DFT results

Crystal, Space group, System, Functional, Remark, Result, expt.
Co2Pt2Ni7, C2/m, -, EAM (force field), -, GH 67.23 GPa; isotropic Young's modulus in the Voigt–Reuss–Hill (VRH) scheme 180.6 GPa; ν_VRH 0.343; longitudinal acoustic velocity (polycrystalline average) 4.812 km/s; transverse wave speed cT in a polycrystalline solid 2.352 km/s; Debye temperature from elastic constants 349.3 K, -
Zr2Ta3NbN2, "P4mm, tetragonal", -, r2SCAN, -, a-axis length 3.322 Å; length of lattice vector c 11.15 Å; ρ 11.41 g/cm^3; ⟨dNN⟩ 2.304 Å; minimum first-shell distance around Nb 2.805 Å; distance from niobium to the furthest atom in its first coordination sphere 2.868 Å, -
cadmium chromium sulfide thiospinel, -, -, HSE03, -, theoretical band-gap energy 1.64 eV, "optical gap = 1.57 eV (spinel, absorption edge)"
In2TaNbO8, "P2, monoclinic", +2.4% biaxial strain in the (010) plane, PBEsol, -, mean atomic volume 12.4 A^3/atom, -
27H-silicon carbide, "P3m1, trigonal", "+1% biaxial strain in the (0001) plane, other dimensions held", HSE06, -, "theoretical direct gap Eg,dir 4.061 eV; direction-averaged in-plane stress σip (positive for tension) 6.151 GPa", "unstrained SiC (3C, F-43m): smallest direct gap = 6.0 eV (298 K)"
Pd5Cu3, "C2/m, monoclinic", -, r2SCAN, -, E_form -0.02 eV/atom, -
InAl4P4Sb, "R3m, rhombohedral", +2% biaxial strain in the (0001) plane, r2SCAN, -, "theoretical direct gap Eg,dir 1.036 eV", -
BaMg6Cu2Au2, "Amm2, orthorhombic", -, PET-OMAD-S (machine-learned potential), -, E_form -0.29 eV/atom, -
Ga4AlBP6, P3m1, -, PET-OMat-S (machine-learned potential), without LO-TO splitting, maximum zone-center phonon frequency (no LO-TO splitting) 708 cm-1, -
LaAlS3, "R-3c, rhombohedral", -, HSE06, -, "theoretical direct gap Eg,dir 2.206 eV", -
Ga2BPAs2, "Imm2, orthorhombic", +1% biaxial strain in the (001) plane, HSE06, -, "theoretical direct gap Eg,dir 1.385 eV; hole effective mass (harmonic mean over directions) 0.203 m_e; strain energy Es 1.943 meV atom⁻¹; direction-averaged in-plane stress σip (positive for tension) 1.699 GPa", -
ScAl2SiNO, R-3m, -, MS2, -, density of states within about 0.4 eV of the Fermi energy 0.472 states/eV per atom, -
Ti4Te3SeH4I4, "R3m, rhombohedral", on the lattice of Hf4Te3SeH4I4, SCAN+rVV10, -, theoretical band-gap energy 0.95 eV, -
SrPbZn2O2S2, "P3m1, trigonal", +2.4% uniaxial strain along [11-20], HSE06+BSE, -, median energy of optical transitions 5.616 eV, -
CdHgZn2S4, I-42m, +2% uniaxial strain along [001], BLYP, -, theoretical band-gap energy 0.90 eV, -
face-centered cubic tantalum, -, -, PBEsol, doubtful: the cell is unstable against strain in DFT, C11 107.4 GPa; C12 251.3 GPa; C44 51.90 GPa, -
CsB3S5, "P1, triclinic", -, PBEsol, -, mean atomic volume 23.0 A^3/atom, -
GaB3N2P2, "Pm, monoclinic", -, GFN1-xTB (tight binding), -, mean atomic volume 12.7 A^3/atom, -
thallium hexafluoroantimonate, "R-3, rhombohedral", -, HSE06+BSE, -, EB of the lowest-lying direct exciton 1.821 eV; first bright exciton energy EX 3.860 eV; n(589 nm) with excitonic effects 1.744, -
LaAuSe2, "Pnnm, orthorhombic", -, PBEsol, -, effective mass of electrons 0.33 m_e, -
Mn2NiMg3, P4/mmm, on the lattice of Mn2NiAl3, PBEsol+SOC, -, density of states within about 0.2 eV of the Fermi energy 0.580 states/eV per atom; maximum atom-resolved spin moment 2.649 μB; magnitude of the largest atomic orbital magnetic moment 0.022 μB, -
Pb3S2Te, P-3m1, P3m1 order with 33% unlike pairs, B1WC, doubtful: it includes the strain energy of another functional's geometry, total energy with respect to the P-3m1 configuration with 33% unlike-atom pairs 0.492 meV atom⁻¹, -
AuCuO2, "R-3m, rhombohedral", -, HSE06, -, density of states within about 0.2 eV of the Fermi energy 0.315 states/eV per atom; mean magnitude of the group velocity on the Fermi surface 4.784 10⁵ m/s, -
Nb5Ga3C, P63/mcm, -, SevenNet-0 (machine-learned potential), -, bulk modulus 184 GPa, -
NaLiCa2I6, "R3, rhombohedral", -, HSE06, -, E_form -1.67 eV/atom, -
Ta8Nb2MnMo, I4/mmm, -, SG4, -, theoretical band-gap energy 0.00 eV, -
In4PSb3, "R3m, rhombohedral", -0.75% uniaxial strain along [0001], r2SCAN, -, "density of states within about 0.2 eV of the Fermi energy 0.038 states/eV per atom; strain energy Es 0.467 meV atom⁻¹; uniaxial stress (+ tensile, − compressive) -0.598 GPa", -
C4H8CuN2O4, "P2_1/c, monoclinic", at 6 GPa, PBEsol+D3(BJ), -, maximum atom-resolved spin moment 0.559 μB, -
Hf2TiTe6, C2/m, -, r²SCAN+D3(BJ), -, a-axis length 17.82 Å; b-axis length 3.898 Å; length of lattice vector c 8.278 Å; ρ 7.099 g/cm^3; ⟨dNN⟩ 2.824 Å; cell angle beta (conventional cell) 107.8 degrees, -
Zn6MnO8, Fm-3m, -, vdW-DF2, doubtful: it includes the strain energy of another functional's geometry, E_form -1.56 eV/atom, -
Pd2TeSe6, "P-31m, trigonal", -, PBEsol+DMFT, -, theoretical band-gap energy 0.00 eV, -
PbZrO3, Amm2, +0.75% uniaxial strain along [001], r2SCAN, -, "hole effective mass (harmonic mean over directions) 0.617 m_e; strain energy Es 0.359 meV atom⁻¹; uniaxial stress (+ tensile, − compressive) 1.038 GPa", -